Computed values

| formula | space group | functional | remark | mixing energy relative to Na3WO3F3 and Li3WO3F3 in the R3 structure [meV atom⁻¹] |
|---|---|---|---|---|
| rhombohedral Na2LiWO3F3 | #146 | PBEsol | doubtful: the cell and its end members may not have kept one structure | 8.591 |